[DFT-r2SCAN] added hydrogen atom in amorphous Ru₇₀Ta₃₀, in one cell, at the highest saddle of the easiest endless path, with nearby atoms Ru 1.68, Ta 1.93, Ta 1.94 Å away (remark: a learned potential made the glass): imaginary vibrational frequency of H in the fixed host (lowest of three modes) = 544 cm⁻¹, vibrational frequency of H in the fixed host (middle of three modes) = 1346 cm⁻¹, vibrational frequency of H in the fixed host (highest of three modes) = 1754 cm⁻¹